Computed values

We ran r2SCAN+rVV10 on the Wulff shape of monoclinic (P21/c) HfO2 (with water at a chemical potential of -1.0 eV from a free molecule's energy at 0 K, built from the faces (-101), (-111), (001), (010), (011), (100), (101), (110), (111)) (remark: not checked against measurements) and found that its area share of the (-111) faces is 20 %, its area share of the (111) faces is 12 %, its area share of the (001) faces is 8 %, its area share of the (100) faces is 8 %, its area share of the (010) faces is 9 % and its area share of the (-101) faces is 6 %.